Calculated properties

Q: What does DFT-PBEsol give for monoclinic Mn₂FeCoAs₈ in #12?
A: The formation energy is -0.31 eV per atom.

Q: What does MACE-MPA-0 (machine-learned potential) give for lithium niobate-type ZnGeO₃?
A: The formation energy is -1.63 eV per atom.

Q: What does rVV10 give for monoclinic WV₂S₅Te in #8?
A: The formation energy is -0.81 eV per atom.

Q: What does PET-OMAD-S (machine-learned potential) give for orthorhombic NbMo₇ in #65?
A: The formation energy is -0.04 eV per atom.

Q: What does DFT-PBEsol give for triclinic Ti₄S₇O in #1?
A: The formation energy is -1.41 eV per atom.

Q: What does DFT (LDA) give for KZnSb in P63/mmc (remark: doubtful: it includes the strain energy of another functional's geometry)?
A: The formation energy is -0.39 eV per atom.

Task: estimate the hybrid DFT (HSE06) result for orthorhombic HgMg₃S₂Se₂ in #25.
Answer: formation energy -1.18 eV per atom

Q: What does DFT (r2SCAN) give for monoclinic La₂ScZrP₄ in #10?
A: The formation energy is -1.70 eV per atom.

Task: estimate the r2SCAN+SOC result for Y3CuZrS7 in P63mc (remark: doubtful: it includes the strain energy of another functional's geometry).
Answer: formation energy -1.97 eV per atom

Task: estimate the DFT (r2SCAN) result for SrPbZnO2ICl in Cm.
Answer: formation energy -1.87 eV per atom

Q: What does vdW-DF3-opt2 give for stannite Ag₂ZnSnS₄?
A: The formation energy is -0.45 eV per atom.

Task: estimate the SOGGA result for orthorhombic CaNb₂O₅ in #59 (remark: doubtful: it includes the strain energy of another functional's geometry).
Answer: formation energy -2.65 eV per atom

Task: estimate the hybrid DFT (HSE06) result for tetragonal ZrScPd₄Zn₆ in #107.
Answer: formation energy -0.56 eV per atom

Task: estimate the DFT (r2SCAN) result for rhombohedral CaZn₃O₄ in #166.
Answer: formation energy -1.93 eV per atom

Task: estimate the RPA@PBEsol result for orthorhombic Ti₅Ga in #65 (remark: doubtful: it includes the strain energy of another functional's geometry).
Answer: formation energy -0.19 eV per atom

Task: estimate the SevenNet-0 (machine-learned potential) result for tetragonal KLi₂AsS₄ in #121.
Answer: formation energy -0.85 eV per atom

Q: What does DFT (r2SCAN) give for Cs2Be2Br5Cl in Cm?
A: The formation energy is -1.74 eV per atom.

Q: What does DFT-PBEsol give for rhombohedral LaPdCuGa in #160?
A: The formation energy is -0.56 eV per atom.

Q: What does SevenNet-l3i5 (machine-learned potential) give for hexagonal Ti₄InC₂Se in #187?
A: The formation energy is -0.92 eV per atom.

Q: What does rVV10 give for rhombohedral Y₂ZnNi₃ in #166?
A: The formation energy is -0.40 eV per atom.

Task: estimate the DFT-PBEsol result for orthorhombic BeCd₂O₃ in #44.
Answer: formation energy -1.49 eV per atom

Q: What does rev-vdW-DF2 give for LuRu in Pm-3m?
A: The formation energy is -0.40 eV per atom.

Task: estimate the mBEEF result for orthorhombic Sr₂GeO₄ in #40.
Answer: formation energy -2.75 eV per atom

Task: estimate the DFT (r2SCAN) result for TaRuCu2 in I4/mmm.
Answer: formation energy -0.11 eV per atom